Calculated properties

With DFT (LDA), we obtain for tetragonal (P42/nmc) ZrO2 with Ca on 3.12% of the cation sites and compensating vacancies on 1.56% of the O sites (clamped to the polar phase's (001) plane at +1% biaxial strain, in its own lowest orientation, one quasi-random Zr31CaO63 cell) (remark: not checked against measurements) an average high-frequency dielectric constant ε∞ of 5.45.

Calculations on tetragonal (P42/nmc) Hf0.5Zr0.5O2 with P on 12.5% of the cation sites and compensating vacancies on 3.12% of the cation sites (stress-free, one quasi-random Zr14Hf13P4O64 cell) with DFT (LDA) (remark: not checked against measurements; the tetragonal cell is distorted, and is tetragonal only on average) yield an average high-frequency dielectric constant ε∞ of 4.96.

With r2SCAN+rVV10, we obtain for tetragonal (P42/nmc) ZrO2 with N on 1.56% of the anion sites and F on 1.56% of the anion sites (stress-free, Zr32O62NF cell) (remark: not checked against measurements) an average high-frequency dielectric constant ε∞ of 5.12.

With DFT (LDA), we obtain for tetragonal-phase Hf0.5Zr0.5O2 with space group P42/nmc (εxx = εyy = -3% referred to the polar phase's (001) plane, this phase's own lowest-energy orientation, one SQS realization, Hf16Zr16O64) (remark: not checked against measurements) an average high-frequency dielectric constant ε∞ of 5.41.

Calculations on polar o-ZrO2 with 12.5% of the cations replaced by Lu and 3.12% of the O sites left vacant as compensation (fully relaxed, single Zr28Lu4O62 SQS) with DFT-r2SCAN (remark: not checked against measurements) yield an average high-frequency dielectric constant ε∞ of 4.87.

With r2SCAN+rVV10, we obtain for the monoclinic P21/c phase of HfO2 with 12.5% substitutional W on the cation sublattice, compensated by vacancies on 6.25% of the same sublattice (fully relaxed, single Hf26W4O64 SQS) (remark: not checked against measurements) an average high-frequency dielectric constant ε∞ of 4.73.

Calculations on In-Ta co-doped m-HfO2 (P21/c), 12.5 cat% In and 12.5 cat% Ta (fully relaxed, single Hf24In4Ta4O64 SQS) with DFT (LDA) (remark: not checked against measurements) yield an average high-frequency dielectric constant ε∞ of 5.11.

With DFT (LDA), we obtain for tetragonal (P42/nmc) Hf0.5Zr0.5O2 with S on 6.25% of the anion sites (stress-free, one quasi-random Hf16Zr16O60S4 cell) (remark: not checked against measurements; the tetragonal cell is distorted, and is tetragonal only on average) an average high-frequency dielectric constant ε∞ of 5.80.